{"formula": "Ti-Ir-Ga compound TiIr2Ga", "sg": "Fm-3m, no. 225", "xc": "r²SCAN", "remark": "doubtful: the cell is unstable against strain in DFT", "stiffness matrix element C11 [GPa]": 1.96, "stiffness matrix element C12 [GPa]": 369.5, "stiffness matrix element C44 [GPa]": 99.70}